Simulation summary

Q: What does r2SCAN give for CrFeRu$_2$ (Amm2, #38)?
A: The average Bader volume of Cr is 10.0 Å3, the average Bader volume of Fe is 10.8 Å3 and the average Bader volume of Ru is 15.4 Å3.

Q: What does r2SCAN give for WNi$_3$ (Pmmn, #59)?
A: The elastic constant C$_{11}$ is 477 GPa, the elastic constant C$_{12}$ is 151 GPa, the elastic constant C$_{13}$ is 171 GPa, the elastic constant C$_{22}$ is 475 GPa, the elastic constant C$_{23}$ is 202 GPa and the elastic constant C$_{33}$ is 455 GPa.

Q: What does r2SCAN give for TiV$_2$Mo$_2$ (Cmcm, #63)?
A: The DOS at the Fermi level is 0.99 per eV per atom.

Task: estimate the r2SCAN result for NiPt$_3$ (P6$_3$/mmc, #194).
Answer: magnetic moment 0.00 μB per atom

Q: What does r2SCAN give for Ni5Ge2 (Cccm)?
A: The Ni 3d contribution to N(E$_F$) in states per eV per Ni atom is 0.72, the Ge 4s contribution to N(E$_F$) in states per eV per Ge atom is 0.060 and the Ge 4p contribution to N(E$_F$) in states per eV per Ge atom is 0.28.

Q: What does r2SCAN give for LaNi$_4$CuGa$_2$ (R$\bar{3}$m, #166)?
A: The real dielectric function ε$_1$(633 nm) is -8.6 and the dielectric loss factor ε″ at 633 nm wavelength is 19.

Task: estimate the r²SCAN+rVV10 result for C18H18FNO (P-1).
Answer: average Bader volume of C 9.5 Å3, average Bader volume of H 6.4 Å3, average Bader volume of O 13.4 Å3, average Bader volume of N 12.6 Å3 and average Bader volume of F 16.7 Å3

Task: estimate the HSE06 result for silicon monotelluride (C2, #5).
Answer: theoretical smallest direct band-gap energy E$_g$,dir 1.21 eV, theoretical E$_{gap}$ with SO coupling 0.85 eV and theoretical direct gap E$_g$,dir with spin-orbit coupling included 1.15 eV
Measurements on SiTe (amorphous) find an optical gap of 1.24 eV (mobility edge to mobility edge transition, pump-probe reflectivity).

Q: What does r²SCAN+rVV10 give for Sr$_2$GaBiSb (Pmmn, #59)?
A: The elastic constant C$_{11}$ is 57.1 GPa, the elastic constant C$_{12}$ is 27.0 GPa, the elastic constant C$_{13}$ is 14.2 GPa, the elastic constant C$_{22}$ is 48.0 GPa, the elastic constant C$_{23}$ is 24.5 GPa and the elastic constant C$_{33}$ is 58.3 GPa.

Q: What does r2SCAN give for MgPdPt$_3$ (P2$_1$/m, #11)?
A: The imaginary dielectric function ε$_2$ (interband only) at 0.5 eV is 80, the imaginary dielectric function ε$_2$ (interband only) at 0.75 eV is 58, the imaginary dielectric function ε$_2$ (interband only) at 1 eV is 44, the imaginary dielectric function ε$_2$ (interband only) at 1.25 eV is 44, the imaginary dielectric function ε$_2$ (interband only) at 1.5 eV is 42 and the imaginary dielectric function ε$_2$ (interband only) at 2 eV is 31.

Q: What does r²SCAN+U+rVV10 give for TlAgFe$_2$I$_8$ (C2/m, #12)?
A: The Curie-Weiss temperature θ$_{CW}$ is -113 K.

Task: estimate the r2SCAN result for Zr$_6$PdTe$_2$ (P$\bar{6}$2m, #189).
Answer: volume-normalized absorption cross section of a small nanosphere in water (400–700 nm) 15 μm²/μm³ and volume-normalized absorption cross section of a small nanosphere in water (700–1350 nm) 4.4 μm²/μm³

Task: estimate the r2SCAN result for MgTi5In2 (Amm2).
Answer: Ti 3d contribution to N(E$_F$) in states per eV per Ti atom 0.62, In 5s contribution to N(E$_F$) in states per eV per In atom 0.007 and In 5p contribution to N(E$_F$) in states per eV per In atom 0.17

Task: estimate the r²SCAN+rVV10 result for SrLa2Bi2 (P4/mbm).
Answer: bare plasma frequency ω$_{pl}$ 1.11 eV, √⟨v_F²⟩ 2.46 ×10⁵ m/s, ρ$_0$ × λ 101 ×10⁻¹⁶ Ω m², lowest Drude plasma frequency 1.08 eV, maximum plasma frequency 1.13 eV and product of bulk resistivity and mean free path (ρ$_{0λ}$) along the optimal axis 96.7 ×10⁻¹⁶ Ω m²

Q: What does r²SCAN+U give for RbCe(CO$_3$)$_2$ (C2/c, #15)?
A: The ΔH$_f$ is -2.39 eV atom⁻¹.

Q: What does r²SCAN shifted to the HSE06 gap give for Mg3(OH)2F4 (Pnnm)?
A: The refractive index for 589 nm light polarised parallel to the a-axis is 1.45, the refractive index n along [010] at λ = 589 nm is 1.44 and the c-axis refractive index at 589 nm is 1.44.

Task: estimate the r²SCAN+rVV10 result for CdGaSbTe (R3m, #160).
Answer: Cd 4d electron count per atom (filled states) 10, VBM-referenced center of mass of the occupied Cd 4d partial DOS -8.69 eV, Ga 4s electron count per atom (filled states) 1.2, VBM-referenced center of mass of the occupied Ga 4s partial DOS -6.78 eV, Ga 4p electron count per atom (filled states) 1.9 and Sb 5s electron count per atom (filled states) 1.5

Q: What does r²SCAN+rVV10 give for CsKPdBr4 (Pmmm)?
A: The conduction-band effective mass is 0.98 m₀.

Task: estimate the r2SCAN result for TiAgB (P$\bar{3}$m1, #164).
Answer: DOS at the Fermi level 0.44 per eV per atom

Q: What does r2SCAN give for La$_3$GdN$_4$ (P1, #1)?
A: The magnetic moment is 0.88 μB per atom.

Task: estimate the r2SCAN result for Ba$_2$Zn$_3$Ga$_4$Ge (P$\bar{4}$m2, #115).
Answer: imaginary dielectric function ε$_2$ (interband only) at 0.5 eV 82, imaginary dielectric function ε$_2$ (interband only) at 0.75 eV 48, imaginary dielectric function ε$_2$ (interband only) at 1 eV 28, imaginary dielectric function ε$_2$ (interband only) at 1.25 eV 20, imaginary dielectric function ε$_2$ (interband only) at 1.5 eV 22 and imaginary dielectric function ε$_2$ (interband only) at 2 eV 21

Task: estimate the r2SCAN result for Sc4Cu2In5 (P2/m).
Answer: reflectance at a wavelength of 450 nm 46 %, reflectance at a wavelength of 550 nm 52 %, reflectance at a wavelength of 633 nm 55 % and reflectance at a wavelength of 650 nm 56 %

Task: estimate the r²SCAN+rVV10 shifted to the HSE06 gap result for C$_3$H$_{12}$BiCl$_3$N$_6$S$_3$ (Cc, #9).
Answer: direct absorption onset at α = 1 μm⁻¹ 4.08 eV, theoretical optical absorption onset relative to E$_g$ 0.05 eV, direct absorption onset at α = 10 μm⁻¹ 4.16 eV, linear absorption coefficient (direct transitions, 589 nm) 0.00 per μm and η$_{max}$ of an ideal 0.5 μm thick solar cell (direct transitions only) 0.0 %

Task: estimate the r²SCAN+rVV10 result for CaSb$_4$O$_4$(SO$_4$)$_2$(OH)$_2$·2H$_2$O (C2/c, #15).
Answer: B/G 2.21, longitudinal sound velocity 4.27 km s⁻¹, v$_t$ 2.27 km s⁻¹, v$_m$ 2.54 km s⁻¹, Θ$_D$ 332 K and amorphous limit of the lattice thermal conductivity 0.95 W/m-K